Calculated properties

Crystal & System & Theory & Remark & Thermodynamic transition level ε(-3/-4) relative to the 4H-SiC valence band maximum [eV] \\
\hline
Si vacancy near the interface of SiO2 on 4H-SiC(11-20) & 5.3 Å into the 4H-SiC from interface 2, at a site bonded to 4 C & TASK & one site in one model; one charge is only metastable; the same calculation in HSE06 missed its lab check & 2.97 \\